Simulation summary

amorphous-phase Y2Si2O7, reaction Si-O + NH3 → Si-NH2 + H-O of one molecule with one Si-O bond, at one 1.65 Å bond picked for a low product, with the attacked Si bonded to 4 O, and the leaving O to 1 Si and 2 Y at angles of 92° and 122° to the bond, with the molecule beside it, before it reacts / r2SCAN+rVV10 (remark: a learned potential made the glass; other bonds change too) / r(Si_attacked–O_leaving) 1.66 Å / distance between the attacked Si and the N of the molecule 3.33 Å / separation of the migrating hydrogen from the molecule-derived nitrogen 1.01 Å / O(leaving)–H(transferred) distance 2.71 Å
H-containing amorphous SiOCN (11 at.% H, simulated as Si40O40N18C10H14), reaction Si-O + H2S → Si-SH + H-O of one molecule with one Si-O bond, at one 1.66 Å bond picked as typical, with the attacked Si bonded to 2 O, 1 N and 1 C, and the leaving O to 2 Si at an angle of 120° to the bond, in the product / r2SCAN+rVV10 (remark: the glass is a bond-switching model; the attacked bond doesn't fully break) / r(Si_attacked–O_leaving) 1.88 Å / distance between the attacked Si and the S of the molecule 2.30 Å / separation of the migrating hydrogen from the molecule-derived sulfur 2.53 Å / O(leaving)–H(transferred) distance 0.98 Å